Calculated properties

When KInTe2 (101) (I4/mcm, #140) (8.5 Å thin film) is calculated with PBE, the mean nearest-neighbour (NN) spacing is 2.966 angstrom, the slab thickness between the outermost nuclei is 6.928 angstrom and the shortest interatomic distance is 2.652 angstrom.
We ran PBEsol on a (111) film of Fe (about 7 Å thick, with Ni for the outermost Fe) and found that its mean nearest-neighbour (NN) spacing is 2.350 angstrom, its thickness t measured between outermost atomic centres is 6.212 angstrom and its substituent–host nearest-neighbor distance in the film is 2.297 angstrom.